When YTi₆Cl₁₆ (P-3m1, trigonal) (u: 4.2, double counting: following, kelvin: 600) is calculated with PBEsol+DMFT at 600 K with U = 4.2 eV, the magnetic-ion contribution to the states at the poorer edge of the DMFT gap (0 if there is no gap or a wide band sets it) is 0.0 %.

We ran PBEsol+DMFT at 600 K with a fixed double counting on MnCoRuP (P4/nmm, tetragonal) (double counting: fixed, kelvin: 600) and found that its magnetic-ion contribution to the states at the poorer edge of the DMFT gap (0 if there is no gap or a wide band sets it) is 0.0 %.

When Mn₇O₈ (Fm-3m, cubic) (double counting: following, kelvin: 600) is calculated with PBEsol+DMFT at 600 K, the magnetic-ion contribution to the states at the poorer edge of the DMFT gap (0 if there is no gap or a wide band sets it) is 2 %.

We ran PBEsol+DMFT at 600 K with U = 4.5 eV on scacchite (MnCl2) (R-3m) (u: 4.5, double counting: following, kelvin: 600) and found that its magnetic-ion contribution to the states at the poorer edge of the DMFT gap (0 if there is no gap or a wide band sets it) is 58 %.

When Mg₂MnO₃ (P-3m1, trigonal) (double counting: following, kelvin: 600) is calculated with PBEsol+DMFT at 600 K, the magnetic-ion contribution to the states at the poorer edge of the DMFT gap (0 if there is no gap or a wide band sets it) is 0.0 %.

We ran PBEsol+DMFT at 600 K with a fixed double counting on Mn2Co2RhSb (P-3m1) (double counting: fixed, kelvin: 600) and found that its magnetic-ion contribution to the states at the poorer edge of the DMFT gap (0 if there is no gap or a wide band sets it) is 0.0 %.

We ran PBEsol+DMFT at 600 K on spinel CoFe2O4 (Fd-3m) (double counting: following, kelvin: 600) and found that its magnetic-ion contribution to the states at the poorer edge of the DMFT gap (0 if there is no gap or a wide band sets it) is 29 %.

When cubic RbMnF₃ (double counting: following, kelvin: 600) is calculated with PBEsol+DMFT at 600 K, the magnetic-ion contribution to the states at the poorer edge of the DMFT gap (0 if there is no gap or a wide band sets it) is 0.0 % and the DMFT lasting moment m averaged over the Mn sites is 4.9 μB.